| crystal | system | method | result |
|---|---|---|---|
| Si(100)-(2×1) passivated with one Cl per dimer atom (two per dimer) | etch step (*Ge)(*Si)(*SiCl)SiCl + HCl(g) → (*Ge)(*Si)SiCl2 + *SiHCl (HCl breaking the Si-Si dimer bond; Ge in place of one of the site's Si neighbours), simulation cell with a 1.18 nm² cross-section parallel to the surface | r²SCAN+rVV10 | interatomic Si-Cl distance in the activated complex (bond made by the reaction) 3.11 Å; interatomic Si-H distance in the activated complex (bond made by the reaction) 1.75 Å; r(Cl-H) at the TS, bond broken 1.81 Å; Si–Si distance at the saddle point, bond broken by the reaction 2.93 Å; lower bound on the magnitude of the transition-state imaginary frequency 695 1/cm |
| α-cristobalite SiO2(101) with 2.4 OSiMe3 and 2.4 OH per nm² | etch step (*O)Si(CH3)3 + HCl(g) → *OH + SiCl(CH3)3(g) (HCl breaking the last Si-O back bond), 1.63 nm² cell | r²SCAN+rVV10 | interatomic Si-Cl distance in the activated complex (bond made by the reaction) 2.60 Å; interatomic O-H distance in the activated complex (bond made by the reaction) 1.04 Å; r(Cl-H) at the TS, bond broken 1.78 Å; r(Si-O) at the TS, bond broken 2.01 Å; lower bound on the magnitude of the transition-state imaginary frequency 144 1/cm |